Simulation summary

At the r2SCAN+rVV10 level, NiSe [R-3m] shows a ħω_p of 4.66 eV, a Fermi velocity v_F (rms) of 4.46 ×10⁵ m/s, a figure of merit ρ_0λ of 10.6 ×10⁻¹⁶ Ω m², a lowest plasma frequency ω_p of 2.78 eV, a maximum plasma frequency of 5.36 eV and a figure of merit ρλ along the optimal transport axis of 8.41 ×10⁻¹⁶ Ω m². At the r2SCAN shifted to the HSE06 gap + SOC level, tetragonal Bi1 F1 Mg1 Sr1 [P4/nmm] shows a theoretical excess of the optical onset over the energy gap of 0.73 eV, an energy at which direct absorption first reaches 10 per micrometre of 2.47 eV, an α_dir(589 nm) of 4.2 per μm and a η_max of an ideal 0.5 μm thick solar cell (direct transitions only) of 13.6 %.